Simulation summary

compound	system	theory	remark	core-level Ru 3d5/2 binding-energy shift (relative to the substrate's own line) [eV]
bare RuAl(110) surface	surface Ru atom (bonded to 6 Al and 4 Ru, and to O of the adsorbate; 0.1 Å above the adsorbate-free surface's top heavy atom; one of 2 alike) beside reacted N2O (split into N2 (on Ru) and O (on Al and Ru)), θ = 1.00 nm⁻²	PBEsol ΔSCF on r2SCAN+rVV10 geometries	its lab check passed, but had no case like this; other products may be lower	0.37